First-principles data

Cs₃Rb₃Au₂Ge₈ [Pmm2]
functional: DFT (PBEsol)
mean distance from Cs to its 12 nearest neighbours: 3.817 Å